DFT results

formula & space group & functional & calculated band gap [eV] \\
\hline
NaZrPO$_{5}$ & C2/c & r²SCAN & 4.7 \\